Simulation summary

| formula | symmetry | case | theory | result |
|---|---|---|---|---|
| MoCr2MnAl2 | P4mm | (101) surface, ending in CrMn over 2 Al and, on the other side, ending in MoCr over 2 Al | r²SCAN | mean specific surface energy 2.19 J m-2; average tensile surface stress (τ11 + τ22)/2 1.2 N/m |
| Sc2Si9B36C(20-1) surface | Cm | half a plane of Sc termination above Si3B3C and, on the other side, half a plane of Sc termination above Si | r²SCAN | mean specific surface energy 2.25 J m-2; average tensile surface stress (τ11 + τ22)/2 -0.3 N/m |
| Zn3TeSe2(101) surface | Cc | Zn termination above ZnTeSe2 | r2SCAN+rVV10 | mean specific surface energy 0.50 J m-2; average tensile surface stress (τ11 + τ22)/2 0.3 N/m |
| C15 ZrMo2 | Fd-3m | (100) surface, ending in Zr over 2 Mo and, on the other side, ending in 2 Mo over Zr | r²SCAN | mean specific surface energy 2.91 J m-2; average tensile surface stress (τ11 + τ22)/2 2.4 N/m |
| Heusler SnNbNi2(111) surface | - | Sn termination above Ni and, on the other side, Ni termination above Nb | r²SCAN | mean specific surface energy 1.68 J m-2; average tensile surface stress (τ11 + τ22)/2 2.5 N/m |
| lanthanum ruthenium silicide LaRuSi3 | I4mm | (101) surface, half a plane of La termination above Si | r²SCAN | mean specific surface energy 1.51 J m-2; average tensile surface stress (τ11 + τ22)/2 1.8 N/m |
| titanium niobium carbide TiNb5C4 | C2/m | (001) surface, Nb termination above Nb and C and, on the other side, Nb termination above C and Nb | r²SCAN | mean specific surface energy 2.89 J m-2; average tensile surface stress (τ11 + τ22)/2 1.3 N/m |
| MAB phase Mn2AlB2 | Cmmm | (010) surface, ending in Mn over B and, on the other side, ending in Al over Mn | r²SCAN | mean specific surface energy 1.92 J m-2; average tensile surface stress (τ11 + τ22)/2 1.2 N/m |
| yttrium silicide Y3Si4 | Cmcm | (010) surface, 2 Si termination above Y and, on the other side, Y termination above 2 Si | r²SCAN | mean specific surface energy 1.05 J m-2; average tensile surface stress (τ11 + τ22)/2 0.7 N/m |
| ThCr2Si2-type Ir2TbSi2(001) surface | - | Tb termination above Si and, on the other side, Si termination above 2 Ir | r²SCAN | mean specific surface energy 1.70 J m-2; average tensile surface stress (τ11 + τ22)/2 0.3 N/m |
| U2Ti | P6/mmm | (0001) surface, ending in Ti over 2 U and, on the other side, ending in 2 U over Ti | r²SCAN | mean specific surface energy 2.37 J m-2; average tensile surface stress (τ11 + τ22)/2 1.9 N/m |
| intermetallic LaCuAl3(001) surface | I4mm | La termination above Al and, on the other side, Cu termination above 2 Al | r²SCAN | mean specific surface energy 1.46 J m-2; average tensile surface stress (τ11 + τ22)/2 0.4 N/m |
| barium niobium rhodium arsenide BaNbRhAs2 | I-4m2 | (103) surface, half a plane of Rh termination above Nb and, on the other side, half a plane of Rh termination above As | r²SCAN | mean specific surface energy 0.97 J m-2; average tensile surface stress (τ11 + τ22)/2 0.4 N/m |
| lithium barium magnesium silicide Li2BaMg2Si2 | R-3m | (01-12) surface, Ba termination above Li and, on the other side, Li termination above Mg | r²SCAN | mean specific surface energy 0.87 J m-2; average tensile surface stress (τ11 + τ22)/2 0.6 N/m |
| intermetallic Hf2Ga3(010) surface | Fdd2 | Ga termination above Hf and, on the other side, Hf termination above Ga | r²SCAN | mean specific surface energy 1.95 J m-2; average tensile surface stress (τ11 + τ22)/2 1.8 N/m |
| cobalt aluminum silicide Co6Al5Si | Cmmm | (021) surface, half a plane of Co termination above Al and Co and, on the other side, half a plane of Co termination above Al, Co, Al and Co | r²SCAN | mean specific surface energy 2.58 J m-2; average tensile surface stress (τ11 + τ22)/2 2.3 N/m |
| BaGa2O4 | P6322 | (0001) surface, ending in Ga over 3 O and, on the other side, ending in BaO over Ga | r²SCAN | mean specific surface energy 1.00 J m-2; offset of occupied surface levels above the VB edge 0.84 eV; average tensile surface stress (τ11 + τ22)/2 0.4 N/m |
| ytterbium zinc arsenide YbZn2As2 | P-3m1 | (10-10) surface, ZnAs termination above ZnAs and, on the other side, Yb termination above ZnAs | r²SCAN | mean specific surface energy 1.00 J m-2; average tensile surface stress (τ11 + τ22)/2 0.9 N/m |
| Ba11In6O3 | I4/mcm | (001) surface, ending in half a plane of Ba over Ba4O3 and, on the other side, ending in half a plane of Ba over Ba3In6 | r²SCAN | mean specific surface energy 0.53 J m-2; average tensile surface stress (τ11 + τ22)/2 0.3 N/m |
| cerium iridium silicide CeIr2Si2 | I4/mmm | (001) surface, Ce termination above Si and, on the other side, Si termination above 2 Ir | r²SCAN | mean specific surface energy 1.51 J m-2; average tensile surface stress (τ11 + τ22)/2 0.5 N/m |
| ordered MgSnAs1.5P0.5(001) surface | C2 | half a plane of As termination above Mg | r2SCAN+rVV10 | mean specific surface energy 0.87 J m-2; E_CBM − ESS (lowest unoccupied surface state) 0.34 eV; average tensile surface stress (τ11 + τ22)/2 2.0 N/m |
| B6C | R-3m | (10-11) surface, ending in half a plane of C over 2 B and, on the other side, ending in half a plane of C over C | r²SCAN | mean specific surface energy 3.33 J m-2; average tensile surface stress (τ11 + τ22)/2 -1.2 N/m |
| Cu3Ag3P2S8(011) surface | P1 | Ag termination above S and CuS | r²SCAN | mean specific surface energy 0.22 J m-2; average tensile surface stress (τ11 + τ22)/2 -0.4 N/m |
| zirconium rhodium boride ZrRh3B | Pm-3m | (111) surface, ZrRh3 termination above B and, on the other side, B termination above ZrRh3 | r²SCAN | mean specific surface energy 2.28 J m-2; average tensile surface stress (τ11 + τ22)/2 2.5 N/m |
| quadruple perovskite V4Pd3CaO12(100) surface | - | 2 O termination above 2 O and 4 V and, on the other side, CaPd3O4 termination above 2 O | r²SCAN | mean specific surface energy 1.16 J m-2; average tensile surface stress (τ11 + τ22)/2 0.9 N/m |
| calcium cobalt phosphide Ca2Co12P7 | P-6 | (11-20) surface, CoP termination above P and, on the other side, Co termination above Ca2P | r²SCAN | mean specific surface energy 1.95 J m-2; average tensile surface stress (τ11 + τ22)/2 1.1 N/m |
| strontium gallium nitride Sr6Ga5N | R-3c | (10-11) surface, Ga termination above Ga, Sr, SrGa (out of Sr2Ga) and Sr and, on the other side, Sr (out of Sr2Ga) termination above Sr and N | r²SCAN | mean specific surface energy 0.78 J m-2; average tensile surface stress (τ11 + τ22)/2 0.4 N/m |
| InSrAsO(10-11) surface | P63mc | O termination above Sr and, on the other side, In termination above As | r²SCAN | mean specific surface energy 0.84 J m-2; average tensile surface stress (τ11 + τ22)/2 -0.3 N/m |
| copper cobalt tin selenide Cu2CoSnSe4 | I-42m | (110) surface, Se termination above 2 Cu and, on the other side, CoSnSe2 termination above Se | r²SCAN | mean specific surface energy 0.52 J m-2; average tensile surface stress (τ11 + τ22)/2 0.4 N/m |
| intermetallic ZrCuGa(0001) surface | P63/mmc | CuGa termination above Zr and, on the other side, Zr termination above CuGa | r²SCAN | mean specific surface energy 1.85 J m-2; average tensile surface stress (τ11 + τ22)/2 0.4 N/m |
| intermetallic PdPtAgZn(100) surface | P4mm | PdPt termination above AgZn and, on the other side, AgZn termination above PdPt | r²SCAN | mean specific surface energy 1.65 J m-2; average tensile surface stress (τ11 + τ22)/2 0.9 N/m |
| intermetallic Ca3Rh4Al12(10-10) surface | P63/mmc | half a plane of Ca termination above 4 Al | r²SCAN | mean specific surface energy 1.34 J m-2; average tensile surface stress (τ11 + τ22)/2 1.6 N/m |